Calculations on WS2–MoS2 alloy (30% MoS2) doped with Nb to 10^20.56 cm⁻³, grown at 900 °C, anion share 1 and a hydrogen partial pressure of 10^−4 bar, with a post-growth anneal at 550 °C with VASP (PBEsol) (remark: hydrogen from H2 or its compound with the anion, whichever gives it the lower chemical potential; in holes, at the solubility limit) yield a common logarithm of the doping limit per cubic centimetre of 20.75.
With HSE (33% exact exchange) defect energies in mass action, we obtain for ZnTe:As ([As] = 10^19.25 cm⁻³, growth temperature 1000 °C, anion share 0.35) (remark: in holes, at the solubility limit) a common logarithm of the doping limit per cubic centimetre of 19.60.
Calculations on SnS:K ([K] = 10^19.5 cm⁻³, growth temperature 650 °C, anion share 1) with VASP (PBEsol with hybrid band edges) (remark: in holes, at the solubility limit) yield a common logarithm of the doping limit per cubic centimetre of 20.00.
With our DFT code (r²SCAN), we obtain for SnSe, doped with 10^18.65 cm⁻³ Na, grown at 540 °C with anion share 1 (remark: in holes, at the solubility limit) a common logarithm of the doping limit per cubic centimetre of 20.45.
Calculations on ZnSe:Li ([Li] = 10^17.3 cm⁻³, growth temperature 600 °C, anion share 1) with VASP (PBEsol) (remark: in holes, at the solubility limit) yield a common logarithm of the doping limit per cubic centimetre of 19.48.
With VASP (PBEsol), we obtain for GaSe:Be ([Be] = 10^17 cm⁻³, growth temperature 650 °C, anion share 1) (remark: in holes, at the solubility limit) a common logarithm of the doping limit per cubic centimetre of 17.10.
Calculations on ZnTe with 10% CdTe, doped with 10^18.2 cm⁻³ As, grown at 800 °C with anion share 0.4 with our DFT code (r²SCAN) (remark: in holes, at the solubility limit) yield a common logarithm of the doping limit per cubic centimetre of 20.03.
With VASP (PBEsol with hybrid band edges), we obtain for GaAs–AlAs alloy (5% AlAs) doped with Mg to 10^16.8 cm⁻³, grown at 550 °C, anion share 0.65 and a hydrogen partial pressure of 10^−0.5 bar, with a post-growth anneal at 550 °C (remark: in holes, at the solubility limit) a common logarithm of the doping limit per cubic centimetre of 17.65.
With VASP (PBEsol with hybrid band edges), we obtain for Si with 35% Ge, doped with 10^16.7 cm⁻³ B and 10^17 cm⁻³ C, grown at 600 °C with 10^−1 bar of hydrogen, annealed at 300 °C (remark: in holes, at the solubility limit) a common logarithm of the doping limit per cubic centimetre of 18.07.
Calculations on WSe2, doped with 10^20.4 cm⁻³ Nb, grown at 1000 °C with anion share 0.85 with VASP (PBEsol with hybrid band edges) (remark: in holes, at the solubility limit) yield a common logarithm of the doping limit per cubic centimetre of 20.62.
With our DFT code (r²SCAN), we obtain for WS2 grown in a hydrogen ambient (10^−3.5 bar, 600 °C, anion share 0.3) with Ta at a doping level of 10^20.23 cm⁻³ and given a post-growth anneal at 425 °C (remark: hydrogen from H2 or its compound with the anion, whichever gives it the lower chemical potential; in holes, at the solubility limit) a common logarithm of the doping limit per cubic centimetre of 20.43.
Calculations on ZnTe, doped with 10^17.4 cm⁻³ P, grown at 1000 °C with anion share 0.43 and 10^0 bar of hydrogen, annealed at 400 °C with HSE (33% exact exchange) defect energies in mass action (remark: in holes, at the solubility limit) yield a common logarithm of the doping limit per cubic centimetre of 19.38.
Calculations on the 4H polytype of SiC containing 10^20.7 Al dopant atoms/cm³ after 1700 °C growth in a 10^−3 bar hydrogen ambient with anion share 1 followed by annealing at 1250 °C with VASP (PBEsol) (remark: hydrogen from H2 or its compound with the anion, whichever gives it the lower chemical potential; in holes, at the solubility limit) yield a common logarithm of the doping limit per cubic centimetre of 19.87.
Calculations on CdTe:P ([P] = 10^17.75 cm⁻³, growth temperature 1000 °C, anion share 0.65) with VASP (PBEsol with hybrid band edges) (remark: in holes, at the solubility limit) yield a common logarithm of the doping limit per cubic centimetre of 18.10.
With VASP (PBEsol with hybrid band edges), we obtain for GaSb grown in a hydrogen ambient (10^−1 bar, 700 °C, anion share 0.5) with Zn at a doping level of 10^19.35 cm⁻³ and given a post-growth anneal at 700 °C (remark: in holes, at the solubility limit) a common logarithm of the doping limit per cubic centimetre of 20.33.
With our DFT code (r²SCAN), we obtain for GaAs–GaSb mixed crystal with 45% GaSb and Be impurities at a density of 10^19.62 cm⁻³ (growth conditions: 700 °C, anion share 0.59) (remark: in holes, at the solubility limit) a common logarithm of the doping limit per cubic centimetre of 20.55.
Calculations on Si with 5% Ge, doped with 10^18.5 cm⁻³ Ga, grown at 700 °C with VASP (PBEsol with hybrid band edges) (remark: in holes, at the solubility limit) yield a common logarithm of the doping limit per cubic centimetre of 19.01.
Calculations on BP grown in a hydrogen ambient (10^−1 bar, 1100 °C, anion share 0.5) with Be at a doping level of 10^19.6 cm⁻³ and given a post-growth anneal at 600 °C with VASP (PBEsol with hybrid band edges) (remark: in holes, at the solubility limit) yield a common logarithm of the doping limit per cubic centimetre of 18.64.
With VASP (PBEsol with hybrid band edges), we obtain for GaAs grown in a hydrogen ambient (10^−3 bar, 625 °C, anion share 1) with Be at a doping level of 10^18.85 cm⁻³ and given a post-growth anneal at 500 °C (remark: in holes, at the solubility limit) a common logarithm of the doping limit per cubic centimetre of 19.34.
With our DFT code (r²SCAN), we obtain for InAs–GaAs mixed crystal with 47% GaAs and Zn impurities at a density of 10^19.3 cm⁻³ (growth conditions: 500 °C, anion share 0.55) (remark: in holes, at the solubility limit) a common logarithm of the doping limit per cubic centimetre of 20.07.
Calculations on MoTe2–MoSe2 mixed crystal with 15% MoSe2 and Nb impurities at a density of 10^19.4 cm⁻³ (growth conditions: 675 °C, anion share 0.1) with VASP (PBEsol with hybrid band edges) (remark: in holes, at the solubility limit) yield a common logarithm of the doping limit per cubic centimetre of 20.59.
With our DFT code (r²SCAN), we obtain for CdTe (As doping 10^17.3/cm³, Cl doping 10^16.8/cm³, growth temp. 400°C, anion share 0.2) (remark: in holes, at the solubility limit) a common logarithm of the doping limit per cubic centimetre of 18.59.
With VASP (PBEsol with hybrid band edges), we obtain for BP–BAs alloy (40% BAs) doped with Be to 10^18.5 cm⁻³, grown at 900 °C, anion share 0.4 and a hydrogen partial pressure of 10^−3 bar, with a post-growth anneal at 575 °C (remark: in holes, at the solubility limit) a common logarithm of the doping limit per cubic centimetre of 18.57.
With our DFT code (r²SCAN), we obtain for Al-doped 4H-SiC (N_Al = 10^20.1 cm⁻³, T_growth = 2200 °C, anion share = 0) (remark: in holes, at the solubility limit) a common logarithm of the doping limit per cubic centimetre of 20.46.
With VASP (PBEsol with hybrid band edges), we obtain for SnO, doped with 10^19.1 cm⁻³ Na, grown at 620 °C with anion share 1 (remark: in holes, at the solubility limit) a common logarithm of the doping limit per cubic centimetre of 18.99.
Calculations on BAs:Ge ([Ge] = 10^19.75 cm⁻³, growth temperature 800 °C, anion share 1) with our DFT code (r²SCAN) (remark: in holes, at the solubility limit) yield a common logarithm of the doping limit per cubic centimetre of 18.12.
Calculations on SnSe–SnS mixed crystal with 30% SnS and Ag impurities at a density of 10^19.1 cm⁻³ (growth conditions: 700 °C, anion share 1) with our DFT code (r²SCAN) (remark: in holes, at the solubility limit) yield a common logarithm of the doping limit per cubic centimetre of 20.46.
Calculations on Ga-doped Si with a doping level of 10^20.4 cm⁻³ and a growth temperature of 900 °C with our DFT code (r²SCAN) (remark: in holes, at the solubility limit) yield a common logarithm of the doping limit per cubic centimetre of 20.09.
Calculations on MoS2–MoSe2 alloy (15% MoSe2) doped with Ta to 10^20.5 cm⁻³, grown at 850 °C, anion share 0.6 and a hydrogen partial pressure of 10^−3 bar, with a post-growth anneal at 775 °C with our DFT code (r²SCAN) (remark: hydrogen from H2 or its compound with the anion, whichever gives it the lower chemical potential; in holes, at the solubility limit) yield a common logarithm of the doping limit per cubic centimetre of 20.73.
Calculations on a sample of MoS2 with 10^18.5 Ta and 10^16.6 O dopant atoms per cubic centimeter that was grown at 1100 °C (anion share 1, hydrogen pressure 10^−4 bar) before annealing at 600 °C with our DFT code (r²SCAN) (remark: hydrogen from H2 or its compound with the anion, whichever gives it the lower chemical potential; in holes, at the solubility limit) yield a common logarithm of the doping limit per cubic centimetre of 20.65.
With VASP (PBEsol with hybrid band edges), we obtain for synthetic diamond (C) grown at 1100 °C and containing boron impurities at 10^19.6 per cm³ (remark: in holes, at the solubility limit) a common logarithm of the doping limit per cubic centimetre of 15.86.
Calculations on calcium-doped CuScO2 with a dopant concentration of 10^18 cm⁻³, annealed at 400 °C after growth at 1100 °C, an anion share of 0, a copper share of 1 and a hydrogen partial pressure of 10^−1 bar with VASP (PBEsol with hybrid band edges) (remark: hydrogen from H2 or its compound with the anion, whichever gives it the lower chemical potential; in holes, at the solubility limit) yield a common logarithm of the doping limit per cubic centimetre of 18.57.